| Crystal | Case | Method | Remark | Standard Gibbs energy change (ΔG°, 25 °C) [kJ mol⁻¹] |
|---|---|---|---|---|
| aqueous conversion of [Cu(C2H3O3)(H2O)] (distorted T-shaped, singlet, ligand bound by 1 alcohol OH and 1 carboxyl O, protonated at coordinated alcohol O) to [Cu(C2H3O3)(H2O)2] (T-shaped, singlet, ligand bound by 1 carboxyl O, protonated at alcohol O) | balanced by liquid water; ligand, in any protonation state: glycolate | r2SCAN-D4/SMD//B3LYP-D4 with no outer waters | not checked against measurements | -2.8 |